Calculated properties

We ran LDA (VWN) on L10 PdHg (strained +1.5% in shear between [100] and [001]) and found that its DOS within ~0.2 eV of E_F is 0.276 states/eV per atom and its average v_F is 9.750 10⁵ m/s.

We ran HSE12 on YMg₂La (Fm-3m) and found that its DOS within ~0.2 eV of E_F is 0.751 states/eV per atom and its average v_F is 4.897 10⁵ m/s.

When Ag₃RhCo₆ (P3m1) (at the lattice parameters of Ir₃RhCo₆) is calculated with HSEsol, the DOS within ~0.2 eV of E_F is 0.318 states/eV per atom, the spin polarization near E_F is -24.47 % and the highest spin moment of any atom is 2.193 Bohr magnetons.

We ran DFT (PBEsol) on Mo3TaC2N2 (R-3m) (on the lattice of Zr3TaC2N2) and found that its DOS within ~0.2 eV of E_F is 0.755 states/eV per atom.